At the r2SCAN level, Ba2ZnIn3 (space group Cm) shows an average nearest-neighbor distance at the 4-coordinate Zn site of 2.942 Å.